Simulation summary

Compound & Functional & Remark & Harmonic free energy of adsorption at 10 Pa (200 °C) [eV] & Harmonic free energy of adsorption at 10 Pa (300 °C) [eV] & Harmonic free energy of adsorption at 10 Pa (400 °C) [eV] \\
\hline
Al(CH₃)₂F on the (110) surface of molybdenum & optB88-vdW//rev-vdW-DF2 & the same calculation in rev-vdW-DF2 missed its lab check on binding energies; a pose with a barely broken bond is lower; some starts fell apart, so it may be short-lived & -0.40 & -0.12 & 0.15 \\